crystal, case, theory, remark, result
gas-phase ligand exchange Ir(acac)(CO)2 + SiH3N(CH3)2 → Ir(N(CH3)2)(CO)2 + SiH3OC(CH3)(CHC(CH3)(O)), acac: acetylacetonate, PBE0-D3(BJ)//ωB97X-D3(BJ), not checked against measurements; a far lower saddle may exist, enthalpy of the singlet transition state for step 2 of 2 relative to the separated reactants at 298 K 77.0 kJ/mol
gas-phase reaction Al(CH3CH(CH3)O)(CH3)2 + SiH(OSiH3)3 → Al(Si(OSiH3)3)(CH3)2 + CH3CH(CH3)OH, second reactant: a molecular model of a hydride; surface modeled: silica, r2SCAN-D4//ωB97X-D3(BJ), "not checked against measurements; another of the model's groups binds in the highest saddle, which may lie too low", enthalpy of the singlet transition state for step 1 of 2 relative to the separated reactants at 298 K 62.7 kJ/mol
ligand redistribution TaF₅(g) + Al(CH₃)₃(g) → Ta(CH₃)F₄(g) + Al(CH₃)₂F(g), -, r2SCAN-D4//ωB97X-D3(BJ), not checked against measurements, enthalpy of the singlet transition state for step 2 of 2 relative to the separated reactants at 298 K -75.6 kJ/mol
gas-phase ligand exchange Ru(EtCp)(dmpd) + AlH3 → RuH(EtCp) + AlH2(dmpd), "dmpd: 2,4-dimethylpentadienyl", ωB97M-V//ωB97X-D3(BJ), not checked against measurements; one step's saddle wasn't found in DFT, enthalpy of the singlet transition state for step 1 of 2 relative to the separated reactants at 298 K 14.3 kJ/mol
formation of PtH(SiH₃)Cl₂(CO) from PtCl₂(CO) and SiH₄ by gas-phase oxidative addition, -, PW6B95-D3(BJ)//ωB97X-D3(BJ), "the same calculation in ωB97M-V missed its lab check on activation energies; part of the path wasn't followed, so the barrier may be higher", enthalpy of the singlet transition state for step 2 of 2 relative to the separated reactants at 298 K -90.4 kJ/mol
ligand redistribution WOCl₄(g) + AlH(CH₃)₂(g) → WH(O)Cl₃(g) + Al(CH₃)₂Cl(g), -, r2SCAN-D4//ωB97X-D3(BJ), not checked against measurements; one step's saddle wasn't found in DFT, enthalpy of the singlet transition state for step 2 of 2 relative to the separated reactants at 298 K -95.5 kJ/mol
gas-phase reaction Si(CH3)2(N(CH3)2)2 + Si(NH2)4 → Si(CH3)2(NH2)(N(CH3)2) + Si(NH2)3(N(CH3)2), second reactant: a molecular model of an amino group; surface modeled: silicon nitride, PW6B95-D3(BJ)//ωB97X-D3(BJ), not checked against measurements; one step's saddle wasn't found in DFT, enthalpy of the singlet transition state for step 1 of 2 relative to the separated reactants at 298 K 107.3 kJ/mol
the gas-phase ligand exchange Ru(EtCp)(dmpd) + AlH3 → RuH(dmpd) + AlH2(EtCp), "dmpd: 2,4-dimethylpentadienyl", r2SCAN-D4//ωB97X-D3(BJ), not checked against measurements; one step's saddle wasn't found in DFT, enthalpy of the singlet transition state for step 1 of 2 relative to the separated reactants at 298 K 27.6 kJ/mol
the gas-phase oxidative addition RhCl(CO) + HI → RhHClI(CO), -, ωB97M-V//ωB97X-D3(BJ), "this method missed its lab check on activation energies; part of the path wasn't followed, so the barrier may be higher", "transition-state enthalpy at 298 K (relative to the separated reactants, triplet path) -13.2 kJ/mol"
the gas-phase oxidative addition IrCl(CO)2 + H2 → IrH2Cl(CO)2, -, r2SCAN-D4//ωB97X-D3(BJ), the same calculation in ωB97M-V missed its lab check on activation energies, enthalpy of the singlet transition state for step 2 of 2 relative to the separated reactants at 298 K -21.1 kJ/mol
gas-phase ligand exchange Ni(CH2CHCH2)Cp + AlCl3 → Ni(CH2CHCH2)Cl + AlCpCl2, -, ωB97M-V//ωB97X-D3(BJ), not checked against measurements, enthalpy of the singlet transition state for step 1 of 2 relative to the separated reactants at 298 K -36.2 kJ/mol
gas-phase reaction SiCl(CH3)3 + Si(NH2)4 → Si(CH3)3(NH2) + SiCl(NH2)3, second reactant: a molecular model of an amino group; surface modeled: silicon nitride, PBE0-D3(BJ)//ωB97X-D3(BJ), not checked against measurements, enthalpy of the singlet transition state for step 2 of 2 relative to the separated reactants at 298 K 65.1 kJ/mol
gas-phase ligand exchange Ru(EtCp)2 + AlH3 → RuH(EtCp) + AlH2(EtCp), -, ωB97M-V//ωB97X-D3(BJ), not checked against measurements, enthalpy of the singlet transition state for step 1 of 2 relative to the separated reactants at 298 K 66.4 kJ/mol
ligand redistribution MoOCl₄(g) + Al(CH₃)₃(g) → MoO(CH₃)Cl₃(g) + Al(CH₃)₂Cl(g), -, ωB97M-V//ωB97X-D3(BJ), not checked against measurements, enthalpy of the singlet transition state for step 2 of 2 relative to the separated reactants at 298 K -42.9 kJ/mol
formation of Pt(SiH₂Cl)(CH₃)₂Cl from Pt(CH₃)₂ and SiH₂Cl₂ by gas-phase oxidative addition, -, CCSD(T)//ωB97X-D3(BJ), "the same calculation in ωB97M-V missed its lab check on activation energies; its basis overbinds saddles with such heavy atoms, so the barrier is probably too low", enthalpy of the singlet transition state for step 2 of 2 relative to the separated reactants at 298 K -54.0 kJ/mol
ligand redistribution RhCl(CO)₂(g) + Si₂H₆(g) → RhH(CO)₂(g) + SiH₃SiH₂Cl(g), -, CCSD(T)//ωB97X-D3(BJ), "not checked against measurements; one step's saddle wasn't found in DFT; its basis overbinds saddles with such heavy atoms, so the barrier is probably too low", enthalpy of the singlet transition state for step 2 of 2 relative to the separated reactants at 298 K -56.4 kJ/mol
O-transfer channel of the gas-phase PtCl₂(CO) + N₂O reaction leading to PtOCl₂(CO) + N₂, -, ωB97M-V//ωB97X-D3(BJ), this method missed its lab check on activation energies; strong spin-orbit coupling is left out, "ΔHTS (T = 298 K, triplet, step 1/2, rel. to separated reactants) 198.7 kJ/mol"
the gas-phase ligand exchange Ir(acac)(CO)2 + Zn(C2H5)2 → Ir(C2H5)(CO)2 + Zn(C2H5)(acac), acac: acetylacetonate, r2SCAN-D4//ωB97X-D3(BJ), "not checked against measurements; DFT didn't confirm the whole path; the saddle lies below the separated products; part of the path wasn't followed, so the barrier may be higher", enthalpy of activation at 298 K measured from the separated reactants along the singlet path 12.7 kJ/mol
ligand redistribution Rh(CH₂CHCH₂)₃(g) + AlH₃(g) → RhH(CH₂CHCH₂)₂(g) + AlH₂(CH₂CHCH₂)(g), -, r2SCAN-D4//ωB97X-D3(BJ), not checked against measurements; one step's saddle wasn't found in DFT, enthalpy of the singlet transition state for step 1 of 2 relative to the separated reactants at 298 K -23.7 kJ/mol
the gas-phase reaction MoO2Br2 + Si(OSiH3)3 → MoO2Br + SiBr(OSiH3)3, "second reactant: a molecular model of an E′ centre, which is a threefold Si with an unpaired electron; surface modeled: silica", PW6B95-D3(BJ)//ωB97X-D3(BJ), "not checked against measurements; part of the path wasn't followed, so the barrier may be higher", "transition-state enthalpy at 298 K (relative to the separated reactants, doublet path) -31.7 kJ/mol"
ligand redistribution TiBr₄(g) + Zn(C₂H₅)₂(g) → Ti(C₂H₅)Br₃(g) + Zn(C₂H₅)Br(g), -, r2SCAN-D4//ωB97X-D3(BJ), "not checked against measurements; part of the path wasn't followed, so the barrier may be higher", enthalpy of activation at 298 K measured from the separated reactants along the singlet path 5.7 kJ/mol
the gas-phase ligand exchange RuCp2 + AlCl3 → RuCpCl + AlCpCl2, -, r2SCAN-D4//ωB97X-D3(BJ), not checked against measurements, enthalpy of the singlet transition state for step 1 of 2 relative to the separated reactants at 298 K 50.6 kJ/mol
the gas-phase oxidative addition Ru(CH2CHCHCH2)(CO)2 + SiH2Cl2 → RuH(CH2CHCHCH2)(SiHCl2)(CO)2, -, PBE0-D3(BJ)//ωB97X-D3(BJ), the same calculation in ωB97M-V missed its lab check on activation energies; a far lower saddle may exist, enthalpy of the singlet transition state for step 2 of 2 relative to the separated reactants at 298 K 15.8 kJ/mol
the gas-phase protolysis PtCl2(CO)2 + CH3CH(CH3)OH → Pt(CH3CH(CH3)O)Cl(CO)2 + HCl, -, PW6B95-D3(BJ)//ωB97X-D3(BJ), the same calculation in ωB97M-V missed its lab check on activation energies, enthalpy of the singlet transition state for step 2 of 2 relative to the separated reactants at 298 K 76.3 kJ/mol
homogeneous gas reaction RhCl(CO)₂ + SiCl₃ → Rh(CO)₂ + SiCl₄ (abstraction route), -, r2SCAN-D4//ωB97X-D3(BJ), "the same calculation in ωB97M-V missed its lab check on activation energies; the saddle lies below the separated products; part of the path wasn't followed, so the barrier may be higher", "transition-state enthalpy at 298 K (relative to the separated reactants, doublet path) -90.0 kJ/mol"
the gas-phase ligand exchange BF3 + BCl3 → BClF2 + BCl2F, -, ωB97M-V//ωB97X-D3(BJ), not checked against measurements, enthalpy of the singlet transition state for step 1 of 2 relative to the separated reactants at 298 K 53.6 kJ/mol
gas-phase oxidative-addition reaction [Rh(acac)(CO)] + CH₄ → [RhH(acac)(CH₃)(CO)], acac: acetylacetonate, PW6B95-D3(BJ)//ωB97X-D3(BJ), the same calculation in ωB97M-V missed its lab check on activation energies, enthalpy of the singlet transition state for step 2 of 2 relative to the separated reactants at 298 K -11.3 kJ/mol
formation of Co(SiH₃)₂(CO)₂(NO) from Co(CO)₂(NO) and Si₂H₆ by gas-phase oxidative addition, -, ωB97M-V//ωB97X-D3(BJ), this method missed its lab check on activation energies; spin-contaminated, enthalpy of the singlet transition state for step 2 of 2 relative to the separated reactants at 298 K -3.8 kJ/mol
the gas-phase ligand exchange MoF6 + AlI3 → MoF5I + AlFI2, -, r2SCAN-D4//ωB97X-D3(BJ) (ωB97X-V for some structures), not checked against measurements, enthalpy of the singlet transition state for step 1 of 2 relative to the separated reactants at 298 K -21.5 kJ/mol
the gas-phase ligand exchange MoBr4 + AlH3 → MoHBr3 + AlH2Br, -, ωB97M-V//ωB97X-D3(BJ), "not checked against measurements; the saddle lies below the separated products; part of the path wasn't followed, so the barrier may be higher", "transition-state enthalpy at 298 K (relative to the separated reactants, triplet path) -65.4 kJ/mol"
gas-phase reaction HfCpCl3 + SiH3OSiOSiH3 → Hf(SiCl(OSiH3)2)CpCl2, "second reactant: a molecular model of a twofold Si, which is a silylene; surface modeled: silica", PW6B95-D3(BJ)//ωB97X-D3(BJ), "not checked against measurements; another of the model's groups binds in the highest saddle, which may lie too low", enthalpy of the singlet transition state for step 1 of 2 relative to the separated reactants at 298 K -48.7 kJ/mol
gas-phase reaction RhCl(PF₃)₂ + N₂H₄ → Rh(NH₂NH)(PF₃)₂ + HCl, -, ωB97M-V//ωB97X-D3(BJ), this method missed its lab check on activation energies, enthalpy of the singlet transition state for step 1 of 2 relative to the separated reactants at 298 K -51.6 kJ/mol